Calculated properties

PBEsol on r2SCAN+rVV10 geometries predicts that a T-phase (P42/nmc) Hf0.5Zr0.5O2 (101) film with 6 layers of metal ions and vacuum on both sides (indexed with a 3.6 × 3.6 × 5.2 Å unit cell, Hf and Zr alternating plane by plane, unpassivated faces, 2 Nd at Hf sites plus 1 vacant O site per 45 Å² cell, dopants in the next-to-outermost cation layer) (remark: the same calculation in r2SCAN+rVV10 missed its lab check; the doped film is only metastable; includes the doped film's leaving its phase with the dopants in the middle) has a segregation energy from the film's middle (negative if favorable) of -0.128 eV per Nd.